[r²SCAN+rVV10] Ga₄MnS₈Zn in P-4: mass density = 3.71 g cm⁻³, energy above the convex hull of competing phases = 2 meV per atom, cohesive energy (E_coh) = 3.89 eV/atom
[r2SCAN] BaZn2O3 in Cmc21: mass density = 5.83 g cm⁻³, energy above the convex hull of competing phases = 9 meV per atom
[r2SCAN] Al₂S₅Zn₂ in C2: mass density = 3.07 g cm⁻³, energy above the convex hull of competing phases = 25 meV per atom, cohesive energy (E_coh) = 3.90 eV/atom
[r²SCAN+rVV10] Ca₂HgS₄Zn in I-42m: mass density = 3.76 g cm⁻³, energy above the convex hull of competing phases = 241 meV per atom, cohesive energy (E_coh) = 3.70 eV/atom
[r2SCAN] La2GdO3 in P-3m1: mass density = 8.26 g cm⁻³, energy above the convex hull of competing phases = 42 meV per atom, cohesive energy (E_coh) = 6.44 eV/atom, density of states at the Fermi level = 0.47 per eV per atom
[r²SCAN+rVV10] In₄La₃Mg₇ in C2/m: mass density = 4.75 g cm⁻³, energy above the convex hull of competing phases = 12 meV per atom, cohesive energy (E_coh) = 2.96 eV/atom, density of states at the Fermi level = 0.35 per eV per atom
[r2SCAN] Ba₆Ni₅O₁₅ in R32: mass density = 6.22 g cm⁻³, energy above the convex hull of competing phases = 11 meV per atom, cohesive energy (E_coh) = 5.03 eV/atom
[r2SCAN] calcium scandate (CaSc₂O₄) in Pmmn: mass density = 3.42 g cm⁻³, energy above the convex hull of competing phases = 70 meV per atom, cohesive energy (E_coh) = 6.69 eV/atom; vs experimental value: CaSc2O4 (Pnma): density = 3.89 g/cm³
[r2SCAN] LiO₂Ti in I4₁/amd: mass density = 4.18 g cm⁻³, energy above the convex hull of competing phases = -18 meV per atom, cohesive energy (E_coh) = 5.86 eV/atom, density of states at the Fermi level = 0.26 per eV per atom; vs experimental value: LiO2Ti (Fm-3m): density = 3.8 g/cm³ (powder, cubic, disordered Li and Ti)
[r2SCAN] 14H-SiC in P3m1: mass density = 3.22 g cm⁻³, energy above the convex hull of competing phases = -300 meV per atom, cohesive energy (E_coh) = 6.44 eV/atom; vs experimental value: SiC (phase not stated): density = 3.22 g/cm³ (whisker), cohesive energy = 295 kcal/mol
[r2SCAN] rocksalt mercury polonide: mass density = 11.13 g cm⁻³, energy above the convex hull of competing phases = 85 meV per atom, cohesive energy (E_coh) = 1.30 eV/atom, density of states at the Fermi level = 0.63 per eV per atom; vs experimental value: density = 11.1 g/cm³ (halite type)
[r²SCAN+U] VSO4 in Cmcm: mass density = 3.52 g cm⁻³, energy above the convex hull of competing phases = 69 meV per atom
[r²SCAN+rVV10] F₆Rb₃Rh in Fm-3m: mass density = 4.23 g cm⁻³, energy above the convex hull of competing phases = 18 meV per atom, cohesive energy (E_coh) = 3.98 eV/atom
[r²SCAN+U] BiCoO₆Te in P-31c: mass density = 7.31 g cm⁻³, energy above the convex hull of competing phases = -43 meV per atom
[r2SCAN] BZr₂ in R-3m: mass density = 6.28 g cm⁻³, energy above the convex hull of competing phases = 32 meV per atom, cohesive energy (E_coh) = 6.36 eV/atom, density of states at the Fermi level = 0.53 per eV per atom
[r2SCAN] MnTe₂Y₆ in P-62m: mass density = 5.58 g cm⁻³, energy above the convex hull of competing phases = 7 meV per atom, cohesive energy (E_coh) = 4.32 eV/atom, density of states at the Fermi level = 0.55 per eV per atom
[r2SCAN] CoAsS in Pca21: mass density = 6.41 g cm⁻³, energy above the convex hull of competing phases = 6 meV per atom, cohesive energy (E_coh) = 3.99 eV/atom; vs experimental value: density = 6.3 g/cm³ (cobaltite, specific gravity)
[r²SCAN+rVV10] DyMg3 in Fm-3m: mass density = 4.07 g cm⁻³, energy above the convex hull of competing phases = -21 meV per atom, density of states at the Fermi level = 0.45 per eV per atom
[r²SCAN+rVV10] MgTe₄Zn₃ in I-42m: mass density = 5.16 g cm⁻³, energy above the convex hull of competing phases = 14 meV per atom, cohesive energy (E_coh) = 2.75 eV/atom
[r2SCAN] Cu₃O₂Rb in P-3m1: mass density = 4.38 g cm⁻³, energy above the convex hull of competing phases = 10 meV per atom, cohesive energy (E_coh) = 3.80 eV/atom
[r²SCAN+rVV10] Rb3Ag3P2 in R-3m: mass density = 4.78 g cm⁻³, energy above the convex hull of competing phases = -39 meV per atom, cohesive energy (E_coh) = 2.77 eV/atom
[r2SCAN] Fe5IrSi2 in P-4m2: mass density = 9.40 g cm⁻³, energy above the convex hull of competing phases = 11 meV per atom, cohesive energy (E_coh) = 5.27 eV/atom
[r2SCAN] H-phase CSTi₂: mass density = 4.66 g cm⁻³, energy above the convex hull of competing phases = -55 meV per atom, cohesive energy (E_coh) = 6.41 eV/atom, density of states at the Fermi level = 0.24 per eV per atom; vs experimental value: density = 4.6 g/cm³ (211 MAX phase)
[r2SCAN] half-Heusler titanium nickel tin: mass density = 7.27 g cm⁻³, energy above the convex hull of competing phases = -144 meV per atom, cohesive energy (E_coh) = 4.78 eV/atom; vs experimental value: density = 7.14 g/cm³ (AgAsMg type, powder, X-ray density)